First-principles data

germanium (Ge), Mnᵢ, at the measured lattice, charge +2, spin 5/2, about Td symmetry, nucleus: Ge with 4 Ge at 2.44 to 2.45 Å, 5.02 Å from the atom with the most spin, mean of 4 alike | HSE06 (remark: the isotropic part lacks core polarization) | ⁷³Ge isotropic HF parameter a -1.16 MHz | uniaxial part (A∥ − A_iso)/2 of the Ge-73 hyperfine tensor -0.20 MHz